1. ZrNbRuC [P-6m2]: r2SCAN-L energy of formation -0.47 eV/atom
2. Ta3Ru [Fm-3m]: RPA@r2SCAN energy of formation -0.22 eV/atom
3. In7PAs6 [R3m]: r2SCAN+D3(BJ)-ATM computed band gap 0.18 eV
4. Sr4CdHgP2As2 [Pm]: r2SCAN mean electron mass 0.12 m_e